{"formula": "triclinic La4Ni3PtO10", "sg": "P-1, No. 2", "xc": "DFT (r2SCAN)", "formation energy [eV/atom]": -2.48}
{"formula": "tetragonal Pt2Ni2GeSi", "sg": "P4mm, No. 99", "xc": "DFT (PBEsol)", "elastic constant C33 [GPa]": 372.1, "elastic constant C44 [GPa]": 49.71, "Poisson's ratio (Hill average)": 0.373, "longitudinal speed of sound in a polycrystal [km/s]": 4.829, "transverse speed of sound in a polycrystal [km/s]": 2.172, "elastic Debye temperature [K]": 310.4}
{"formula": "tetragonal KLaNb2O6", "sg": "I-42m, No. 121", "xc": "DFT (PBEsol)", "formation energy [eV/atom]": -2.86}
{"formula": "tetragonal FePt4AgGa2", "sg": "P4/mmm, No. 123", "xc": "DFT (PBEsol)", "remark": "not the ground state", "net magnetic moment [μB/atom]": 0.44}